Calculated properties

Within r²SCAN, Ba3PtAg (space group Cmmm) is found to have a barium 5p occupation number per atom of 6.0, a centre of gravity of the occupied Ba 5p states with respect to the Fermi energy of -14.32 eV, a platinum 5d occupation number per atom of 9.5, a centre of gravity of the occupied Pt 5d states with respect to the Fermi energy of -3.06 eV, a silver 4d occupation number per atom of 9.9 and a centre of gravity of the occupied Ag 4d states with respect to the Fermi energy of -4.77 eV.
Within r²SCAN, K2Zn5As4 (space group #63) is found to have a potassium 3p occupation number per atom of 6.0, a band center ε_3p − E_VBM of occupied K states of -14.76 eV, a zinc 3d occupation number per atom of 10, a band center ε_3d − E_VBM of occupied Zn states of -7.32 eV, an arsenic 4s occupation number per atom of 1.8 and a band center ε_4s − E_VBM of occupied As states of -10.82 eV.